DFT results

The reaction MoOCl4 → MoOCl3* + Cl* at a full inhibitor layer of acetic acid (bound by AcOH → C2H3O2* + ½ H2; 7.4 per nm²) on pristine W(110) (1.48 nm² slab cell, gas phase at 10 Pa) was studied in transition-state theory on rev-vdW-DF2//r2SCAN+rVV10 (remark: not checked against measurements; each molecule is taken to wait as the bound ion; from a constrained structure, not a true saddle; the inhibitors move aside, over an unknown barrier; the top may be a constrained point on the way into the layer; with estimated vibrations), where its log10 of the reverse rate constant in s⁻¹ (400 °C) equals 1.0.
The reaction C2H3O2* + H2O → AcOH + OH* at a full inhibitor layer of acetic acid (bound by AcOH → C2H3O2* + ½ H2; 6.7 per nm²) on bare Cu(111) (1.48 nm² cell, gas at 10 Pa) was studied in transition-state theory on optB88-vdW//r2SCAN+rVV10 (remark: r2SCAN+rVV10 missed its lab check on layers' densities and losses), where its log10 of the reverse rate constant in s⁻¹ (250 °C) equals 8.5, its Arrhenius activation energy of desorption of the gaseous product (250 °C) equals 0.96 eV, its log10 of the rate constant of desorption of the gaseous product in s⁻¹ (250 °C) equals 9.7 and its log10 of the reaction probability per collision (250 °C) equals -6.1.
The reaction MoCl5 → MoCl4* + Cl* at a full inhibitor layer of butylphosphonic acid (bound by BuPO3H2 → PC4H10O3* + ½ H2; 5.6 per nm²), less one molecule per cell, on pristine TiN(100) (1.78 nm² slab cell, gas phase at 10 Pa) was studied in transition-state theory on optB88-vdW//r2SCAN+rVV10 (remark: not checked against measurements; a product has no bond to the surface, and might desorb; an unconfirmed saddle; each molecule is taken to wait as the bound ion; with estimated vibrations), where its log10 of the reverse rate constant in s⁻¹ (400 °C) equals 5.3.
The reaction Ru(EtCp)2 → C14H17Ru* + H* (by C-H scission; Ru(EtCp)2 = bis(ethylcyclopentadienyl)ruthenium) on bare Ru(0001) (1.01 nm² cell, gas at 10 Pa) was studied in transition-state theory on optB88-vdW//r2SCAN+rVV10 (remark: r2SCAN+rVV10 missed its lab check on sticking probabilities; a higher saddle may lie on the way; crowded by its periodic images), where its log10 of the reverse rate constant in s⁻¹ (250 °C) equals 7.9 and its log10 of the reaction probability per collision (250 °C) equals 0.0.
Within transition-state theory on ωB97M-V//r2SCAN+rVV10, the reaction O-H* + Hf(NMe2)4 → O-Hf(NMe2)3* + HNMe2 (Hf(NMe2)4 = tetrakis(dimethylamido)hafnium) at a full inhibitor layer of bis(dimethylamino)dimethylsilane (bound by SiMe2(NMe2)2 + H* → SiC4H12N* + C2H7N; 1.8 per nm²), less one molecule per cell, on amorphous Al2O3 with 7.2 OH per nm² (1.11 nm² cell, gas at 10 Pa) (remark: not checked against measurements; one patch of a glass that a learned potential made; other bonds change too; the slab has a lower form; with estimated vibrations) is found to have a log10 of the reverse rate constant in s⁻¹ (250 °C) of -4.9, a Arrhenius activation energy of desorption of the gaseous product (250 °C) of 1.63 eV and a log10 of the rate constant of desorption of the gaseous product in s⁻¹ (250 °C) of 1.1.
Within transition-state theory on r2SCAN+rVV10, the reaction O-H* + Ru(EtCp)2 → O-Ru(EtCp)* + EtCpH (Ru(EtCp)2 = bis(ethylcyclopentadienyl)ruthenium) on amorphous HfO2 with 6.7 OH per nm² (1.19 nm² cell, gas at 10 Pa) (remark: this method missed its lab check on sticking probabilities; one patch of a glass that a learned potential made) is found to have a log10 of the reverse rate constant in s⁻¹ (250 °C) of 6.2 and a log10 of the reaction probability per collision (250 °C) of -13.0.
The reaction N-H* + Mo(NtBu)2(NMe2)2 → N-Mo(NtBu)2(NMe2)* + HNMe2 (Mo(NtBu)2(NMe2)2 = bis(tert-butylimido)bis(dimethylamido)molybdenum) at a full inhibitor layer of butanal (bound by butanal → C4H8O*; 0.9 per nm²) on a-Si3N4 with 4.3 NH2/nm² and 4.3 NH/nm² (1.16 nm² slab cell, gas phase at 10 Pa) was studied in transition-state theory on optB88-vdW//r2SCAN+rVV10 (remark: not checked against measurements; its edge-sharing tetrahedra may be unusually reactive; one patch of a glass that a learned potential made; the slab has a lower form; with estimated vibrations), where its log10 of the reverse rate constant in s⁻¹ (250 °C) equals 8.2 and its log10 of the reaction probability per collision (250 °C) equals -1.9.
The reaction [C4H9S]* + InMe3 → Me* + [C4H9S]InMe2 (InMe3 = trimethylindium) at a full inhibitor layer of butanethiol (bound by BuSH → C4H9S* + ½ H2; 5.9 per nm²) on bare Mo(110) (1.54 nm² cell, gas at 10 Pa) was studied in transition-state theory on optB88-vdW//r2SCAN+rVV10 (remark: not checked against measurements; from a constrained structure, not a true saddle; other bonds change too; the top may be a constrained point on the way into the layer; with estimated vibrations), where its log10 of the reverse rate constant in s⁻¹ (250 °C) equals 3.2.
Within transition-state theory on rev-vdW-DF2//r2SCAN+rVV10, the reaction O-H* + Mo(NMe2)4 → O-Mo(NMe2)3* + HNMe2 (Mo(NMe2)4 = tetrakis(dimethylamido)molybdenum) on methylated a-SiO2 (SiOCH model) with 2.8 Si-CH3 and 1.4 OH per nm² (1.45 nm² slab cell, gas phase at 10 Pa) (remark: this method missed its lab check on sticking probabilities; its electronic state is in doubt; one patch of a glass that a learned potential made; the slab may have a lower form) is found to have a log10 of the reverse rate constant in s⁻¹ (250 °C) of 12.6.